Relaxed structures from a DFT study of these cases:
- bulk polar (Pca21) HfO2; stress-free
- bulk hcp Ru; stress-free
- a shorted capacitor of polar (Pca21) HfO2 (111) between Ru(0001) electrodes; 6 cation planes thick, hcp Ru strained to fit the film, abrupt single-domain model

They can include metastable forms, forms that only their symmetry keeps from distorting, and reference structures, such as a clean host or a free molecule. Many lattices were held, and may come from another functional. Learned potentials proposed many of the starting structures, and made any amorphous part.

A periodic stack of film and electrode (24 Hf, 47 O and 42 Ru atoms), relaxed in r2SCAN+rVV10 with its third lattice vector free:
113
Lattice="-3.4706 6.1986 0 -7.2375 0 0 0.9116 -1.0659 30.829" pbc="T T T"
Hf -8.781 3.213 0.126
O -3.497 1.769 0.726
O -8.77 5.463 0.893
O -6.822 2.858 0.982
O -0.502 0.399 1.804
O -4.545 3.83 1.908
O -9.028 3.273 2.255
O -5.353 1.196 2.802
Hf -7.244 2.168 2.817
Hf -3.587 2.312 2.789
Hf -8.745 5.337 2.94
Hf -5.05 5.381 3.113
O -6.908 4.382 3.281
O -1.917 1.212 3.694
O -3.231 5.001 3.899
O -4.206 2.65 4.678
O -6.899 2.235 4.933
O -8.129 5.885 4.915
O -5.355 5.381 5.207
O -9.02 3.347 5.623
Hf -7.096 4.251 5.714
Hf -1.494 1.27 5.889
Hf -3.599 4.269 5.904
Hf -5.235 1.328 6.007
O -6.999 0.1 6.371
O -3.291 1.075 6.773
O -5.338 3.393 6.758
O -7.668 4.72 7.558
O -8.119 1.835 7.797
O -3.127 4.289 7.957
O -5.405 1.288 8.127
O -5.264 5.476 8.529
Hf -7.099 0.129 8.661
Hf -3.601 0.185 8.77
Hf -4.966 3.364 8.856
Hf -8.7 3.428 8.965
O -3.226 2.177 9.328
O -6.765 3.192 9.733
O -8.791 5.494 9.674
O -0.464 0.659 10.486
O -4.311 3.99 10.704
O -3.132 0.153 10.868
O -8.87 3.413 11.078
O -5.266 1.372 11.461
Hf -3.327 2.218 11.553
Hf -7.079 2.285 11.703
Hf -8.409 5.453 11.797
Hf -4.929 5.521 11.93
O -6.656 4.274 12.306
O -1.596 1.408 12.609
O -2.984 5.406 12.685
O -4.027 2.92 13.259
O -4.229 -0.083 13.649
O -6.658 2.242 13.793
O -5.089 5.569 14.09
O -8.685 3.606 14.251
Hf -3.307 4.339 14.632
Hf -6.811 4.35 14.563
Hf -4.962 1.448 14.739
Hf -1.143 1.392 14.707
O -6.599 0.179 15.253
O -3.032 1.806 15.323
O -5.095 3.461 15.402
Ru -5.953 0.516 17.315
Ru -1.228 -0.282 17.442
Ru -3.176 1.489 17.367
Ru -7.885 2.419 17.402
Ru -5.275 3.314 17.428
Ru -7.331 5.018 17.374
Ru -2.618 4.152 17.465
Ru -2.775 -0.007 19.446
Ru -7.397 0.901 19.447
Ru -4.803 1.762 19.406
Ru -2.178 2.65 19.468
Ru -6.83 3.565 19.47
Ru -4.198 4.429 19.478
Ru -8.836 5.319 19.478
Ru -3.257 1.485 21.545
Ru -1.225 -0.283 21.562
Ru -5.85 0.611 21.553
Ru -7.876 2.374 21.56
Ru -5.269 3.248 21.562
Ru -2.664 4.139 21.572
Ru -7.296 5.03 21.571
Ru -2.761 -0.002 23.692
Ru -7.405 0.892 23.708
Ru -4.801 1.763 23.694
Ru -2.18 2.664 23.708
Ru -6.829 3.529 23.71
Ru -4.207 4.423 23.715
Ru -8.85 5.309 23.712
Ru -1.219 -0.293 25.823
Ru -5.859 0.594 25.797
Ru -3.251 1.498 25.78
Ru -7.906 2.349 25.844
Ru -5.256 3.237 25.819
Ru -7.294 5.032 25.799
Ru -2.649 4.146 25.864
Ru -2.746 -0.011 27.803
Ru -4.755 1.778 27.817
Ru -6.799 3.497 27.804
Ru -5.311 -0.796 27.897
Ru -0.184 0.824 27.882
Ru -2.249 2.643 27.929
Ru -4.248 4.399 27.869
O -6.715 3.27 29.806
O -4.756 0.089 30.02
O -0.226 0.458 30.017
O -2.336 3.011 30.202
Hf -2.822 -0.996 30.325
Hf -4.213 2.09 30.662
O -4.516 4.225 30.672
Hf -2.542 5.059 30.665
